First-principles data

1. NbAl3 (I4/mmm), D022 structure, in shear on (001) along [010], other stresses relaxed: r²SCAN (remark: past the first instability in r2SCAN) smallest niobium–aluminum separation at maximum stress between atoms that were neighbours at zero strain 2.65 angstrom, maximum Nb–Al bond length at peak stress (bonds as defined in the unstrained crystal) 3.60 angstrom, smallest aluminum–aluminum separation at maximum stress between atoms that were neighbours at zero strain 2.62 angstrom, longest Al–Al bond length at peak stress (bonds as defined in the unstrained crystal) 3.43 angstrom